{"formula": "trigonal Tl2PtF6", "sg": "P-3m1, #164", "case": "+3% uniaxial strain along [1-100]", "xc": "PET-OMat-S (machine-learned potential)", "strain energy per atom [meV/atom]": 0.879, "uniaxial stress (tension positive) [GPa]": 0.509}
{"formula": "orthorhombic FeMnGe", "sg": "Pmmn, #59", "case": "+1.6% biaxial strain in the (001) plane", "xc": "PBEsol", "strain energy per atom [meV/atom]": 5.064, "half-trace of the in-plane stress tensor (compression negative) [GPa]": 4.121}